| Compound | Space group | Case | Functional | Remark | Result |
|---|---|---|---|---|---|
| orthorhombic IrSi | Pnma, orthorhombic | Br at an interstitial site, lowest-energy site, Br kicks out Si and occupies its site, Br coordinated by 6 Ir and 3 Si, host Si displaced off-lattice, Br referenced to HBr with H2 as by-product | DFT (r2SCAN) | not checked against measurements; the lowest interstitial has a host atom off its site, which may take a high barrier to reach; the small cell strains the interstitial, raising its energy | energy of solution ΔE_sol (ZPE not included) 6.36 eV; ZPE-corrected solution energy 6.36 eV |
| Rh interstitial in a-Al3O3N | - | q = -1 e, Fermi level in mid-gap, arithmetic mean over the global-minimum sites of the cells | DFT (r2SCAN) | not checked against measurements; a learned potential made the glass | solution energy with bulk rhodium as the reference state 3.58 eV; solution energy referenced to the isolated Rh atom -1.83 eV |
| hexagonal CW | P-6m2, hexagonal | Bi at the W position | RPBE on r2SCAN geometries | not checked against measurements | solution energy of Bi relative to bulk Bi and bulk W 8.15 eV |
| trigonal NV2 | P-31m, trigonal | Pd at the N position, most stable of the symmetry-inequivalent sites, chemical-potential limits from the pure elements or the onset of spontaneous vacancies, other compounds neglected | DFT (r2SCAN) | not checked against measurements | dissolution energy of Pd from bulk Pd (V-rich) 3.69 eV; dissolution energy of Pd from bulk Pd (N-rich) 6.98 eV |
| CoSi | P213 | S trapped at a vacancy of Si, S next to 7 Co and 6 Si, including the vacancy's formation, S taken from H2S with release of H2, removed Si referred to the pure element | r2SCAN+rVV10 on rescaled r2SCAN geometries | not checked against measurements | energy of solution ΔE_sol (ZPE not included) 2.37 eV; solution energy with zero-point vibrational energy (ZPVE) evaluated at the r2SCAN level 2.29 eV |
| PtAl2 | Fm-3m | W on Pt's site | optB86b-vdW on r2SCAN geometries | not checked against measurements | solution energy of W relative to bulk W and bulk Pt 4.82 eV |
| K interstitial in a-Ru72B28 | - | optimized from starting points in the largest free-volume pockets, avg. over sites | RPBE on r2SCAN geometries | not checked against measurements; a learned potential made the glass | solution energy with bulk potassium as the reference state 4.80 eV |
| trigonal CW2 | P-31m, trigonal | Au at the W position | PBEsol on r2SCAN geometries | not checked against measurements | solution energy of Au relative to bulk Au and bulk W 2.71 eV |
| an extra Zr atom in amorphous TiSi | - | relaxed from the largest voids, mean over sites | RPBE on r2SCAN geometries | not checked against measurements; a learned potential made the glass | solution energy with bulk zirconium as the reference state -0.49 eV |
| W | Pm-3n | Ag on W's site, the lowest of the inequivalent sites | DFT (r2SCAN) | not checked against measurements | E_sol(Ag) vs. bulk Ag 2.31 eV |
| Mo interstitial in a-Ge2As3Se5 | - | q = +4 e, Fermi level in mid-gap, arithmetic mean over the global-minimum sites of the cells | r2SCAN+rVV10 on r2SCAN geometries | not checked against measurements; a learned potential made the glass; charge or spin leaves the guest in some cells; the guest binds to a flaw of the glass in some cells | solution energy with bulk molybdenum as the reference state 3.16 eV; solution energy referenced to the isolated Mo atom -2.83 eV |
| hexagonal NV | P-6m2, hexagonal | Hf at the vanadium position, chemical-potential range limited by precipitation of the pure elements or by vacancies forming spontaneously, without other compounds as competing phases | PBEsol on r2SCAN geometries | not checked against measurements | dissolution energy of Hf from bulk Hf (V-rich) 1.08 eV; dissolution energy of Hf from bulk Hf (N-rich) -1.67 eV |